ordered In0.75Al0.25N (Pm) was studied in PET-OMAD-S (machine-learned potential), where its Debye temperature from elastic wave velocities equals 435.7 K.
Ta substituting for Ti in cubic SrTiO3 (Pm-3m) (1 in 8) was studied in GGA-PBEsol (remark: doubtful), where its substitution energy equals 0.59 eV.
Within GGA-PBE, Bi_Hf in a sheet of HfSSe (x_Bi = 14.3%) (remark: doubtful: the moment doesn't fit the electron count, so bands are partly filled on this k-mesh) is found to have a cell spin magnetic moment of 0.541 μB and a largest single-site spin moment (m_max) of 0.043 μB.
ordered HgSe0.75S0.25 (P-43m) was studied in Stillinger-Weber (force field), where its Hill shear modulus equals 19.98 GPa, its Hill-averaged Young's modulus equals 53.49 GPa, its ΔE_mix vs. F-43m HgSe and F-43m HgS equals 2.589 meV per atom, its ν (Hill average) equals 0.339, its speed of sound (longitudinal, polycrystalline) equals 3.174 km/s and its transverse acoustic velocity vT in polycrystalline form equals 1.568 km/s.